- single Mo adatom on the Ru_0.75Ag_0.25 top layer of Ru(0001): RPBE (remark: not checked against measurements; the added element's arrangement is assumed) minimum activation energy for surface diffusion by hopping 2.108 eV, barrier for replacement of a surface-layer atom by the adatom (exchange process) 1.740 eV
- single Cu adatom on the Mo_0.75Zn_0.25 top layer of Mo(110): PBEsol (remark: not checked against measurements; the added element's arrangement is assumed) minimum activation energy for surface diffusion by hopping 0.427 eV, barrier for replacement of a surface-layer atom by the adatom (exchange process) 0.799 eV
- lone W adatom on an Cu-doped W(110) surface (1/4 of top-layer sites substituted): r²SCAN+rVV10 (remark: not checked against measurements; the added element's arrangement is assumed) minimum activation energy for surface diffusion by hopping 1.182 eV, barrier for replacement of a surface-layer atom by the adatom (exchange process) 1.133 eV
- a single Mo adatom on Ta(110): PBEsol (remark: the same calculation in r2SCAN+rVV10 missed its lab check on barriers) minimum activation energy for surface diffusion by hopping 0.620 eV
- a single Ru adatom on Ir(110): r²SCAN+rVV10 (remark: this method missed its lab check on barriers; the program warned about an electronic state; functionals disagree on its spin; the slab's magnetism may be an artefact) minimum activation energy for surface diffusion by hopping 0.919 eV, barrier for replacement of a surface-layer atom by the adatom (exchange process) 1.093 eV
- single Ti adatom on the Ti(0001) surface: r²SCAN+rVV10 (remark: this method missed its lab check on barriers) minimum activation energy for surface diffusion by hopping 0.262 eV
- single Pt adatom on a pseudomorphic Ag monolayer on Pt(111): r²SCAN+rVV10 (remark: not checked against measurements; the slab's magnetism may be an artefact; the added element's arrangement is assumed) minimum activation energy for surface diffusion by hopping 0.084 eV
- a single C adatom on bare tetragonal W2N(001), of the β-Mo2N type: rev-vdW-DF2 (remark: the same calculation in r2SCAN+rVV10 missed its lab check on barriers; the adatom is metastable, as it's lower once it enters or rearranges the surface; the surface is metastable, as it has a lower form) minimum activation energy for surface diffusion by hopping 1.467 eV
- a single Ru adatom on Co(0001) with a quarter monolayer of N: r²SCAN+rVV10 (remark: not checked against measurements; the added element's arrangement is assumed) minimum activation energy for surface diffusion by hopping 1.003 eV
- a single Cu adatom on two layers of pseudomorphic Ru on Cu(111): r²SCAN+rVV10 (remark: not checked against measurements; the adatom is partly embedded, or the surface buckles under it; probably depends on the cell's size; the slab's magnetism may be an artefact; the added element's arrangement is assumed) minimum activation energy for surface diffusion by hopping 0.589 eV
- single F adatom on clean TiN(100): RPBE (remark: the same calculation in r2SCAN+rVV10 missed its lab check on barriers; the program warned about an electronic state) minimum activation energy for surface diffusion by hopping 0.926 eV
- single Ru_ad on Si(111) with all top-layer Si atoms singly Cl-terminated: rev-vdW-DF2 (remark: the same calculation in r2SCAN+rVV10 missed its lab check on barriers; the adatom is metastable, as it's lower once it enters or rearranges the surface; it may sink or react before it hops; it lies within the top layers, so is no ordinary adatom) minimum activation energy for surface diffusion by hopping 1.080 eV
- one F atom adsorbed on the bare (0001) surface of α-Al$_2$O$_3$: r²SCAN+rVV10 (remark: this method missed its lab check on barriers; may depend on the cell and k-mesh) minimum activation energy for surface diffusion by hopping 2.424 eV
- single Cu adatom on clean GaAs(110): HSE06//r²SCAN+rVV10 (remark: the same calculation in r2SCAN+rVV10 missed its lab check on barriers; the adatom is metastable, as it's lower once it enters or rearranges the surface) minimum activation energy for surface diffusion by hopping 0.109 eV, second-lowest directional hopping barrier for surface diffusion 0.732 eV
- single Ru adatom on clean GaN(10$\bar{1}$0): r²SCAN+rVV10 (remark: this method missed its lab check on barriers) minimum activation energy for surface diffusion by hopping 0.178 eV, second-lowest directional hopping barrier for surface diffusion 1.035 eV
- adsorbed Sn monomer on graphene: PBEsol (remark: the same calculation in r2SCAN+rVV10 missed its lab check on barriers) minimum activation energy for surface diffusion by hopping 0.006 eV
- a single Au adatom on bare β-Mo2N(001): RPBE (remark: the same calculation in r2SCAN+rVV10 missed its lab check on barriers) minimum activation energy for surface diffusion by hopping 0.700 eV, second-lowest directional hopping barrier for surface diffusion 0.726 eV
- single Ru adatom on clean InAs(110): r²SCAN+rVV10 (remark: this method missed its lab check on barriers; the adatom is metastable, as it's lower once it enters or rearranges the surface; it may sink or react before it hops; functionals disagree on its spin) minimum activation energy for surface diffusion by hopping 0.875 eV
- single Co adatom on clean TiC(100): RPBE (remark: the same calculation in r2SCAN+rVV10 missed its lab check on barriers) minimum activation energy for surface diffusion by hopping 0.233 eV
- a single Pt adatom on monolayer WSe2: rev-vdW-DF2 (remark: the same calculation in r2SCAN+rVV10 missed its lab check on barriers) minimum activation energy for surface diffusion by hopping 0.499 eV
- isolated Pt adatom on Ni(110): r²SCAN+rVV10 (remark: this method missed its lab check on barriers) minimum activation energy for surface diffusion by hopping 0.622 eV, second-lowest directional hopping barrier for surface diffusion 1.802 eV, barrier for replacement of a surface-layer atom by the adatom (exchange process) 0.483 eV
- single Rh adatom on clean RuAl(110): r²SCAN+rVV10 (remark: this method missed its lab check on barriers; the program warned about an electronic state; the slab's magnetism may be an artefact) minimum activation energy for surface diffusion by hopping 0.558 eV
- a single F adatom on bare cubic TaN(100), distorted: rev-vdW-DF2 (remark: the same calculation in r2SCAN+rVV10 missed its lab check on barriers; a soft, vacancy-free slab, unlike the real crystal) minimum activation energy for surface diffusion by hopping 0.891 eV, second-lowest directional hopping barrier for surface diffusion 1.076 eV
- a single Ru adatom on monolayer 1T-SnS2: PBEsol (remark: the same calculation in r2SCAN+rVV10 missed its lab check on barriers; assumes that the spin changes freely along the path; functionals disagree on its spin) minimum activation energy for surface diffusion by hopping 2.673 eV
- single Au adatom on the Au(100) surface: r²SCAN+rVV10 (remark: this method missed its lab check on barriers) minimum activation energy for surface diffusion by hopping 0.714 eV, barrier for replacement of a surface-layer atom by the adatom (exchange process) 0.296 eV
- a single Ir adatom on bare InP(110): r²SCAN+rVV10 (remark: this method missed its lab check on barriers; the adatom is metastable, as it's lower once it enters or rearranges the surface; it may sink or react before it hops; a lower route may have been missed; it lies within the top layers, so is no ordinary adatom) minimum activation energy for surface diffusion by hopping 1.727 eV
- single Pd adatom on one-layer MoS$_2$: HSE06//r²SCAN+rVV10 (remark: the same calculation in r2SCAN+rVV10 missed its lab check on barriers) minimum activation energy for surface diffusion by hopping 0.340 eV
- single Co adatom on clean MgO(100): r²SCAN+rVV10 (remark: this method missed its lab check on barriers) minimum activation energy for surface diffusion by hopping 0.637 eV
- single Ir adatom on a monolayer of Ir adopting the in-plane lattice of Rh(111): RPBE (remark: not checked against measurements; the added element's arrangement is assumed) minimum activation energy for surface diffusion by hopping 0.365 eV